Simulation summary

We ran r2SCAN molecular dynamics on the recoil ejection of W from the surface of clean W(110) + 1.2 O/nm² (θ = 0° kick along the outward normal to W, 11.45 eV, anchored by 10 W-W and 1 W-O bonds, 1.16 Å below the highest atom, 0.85 nm² cell, 0 K, single trajectory) and found that its height of the W atom above its initial position at 159.25 fs is 3.53 Å, its height of the W atom above its initial position at 207.25 fs is 4.03 Å and its height of the W atom above its initial position at 261.25 fs is 4.51 Å.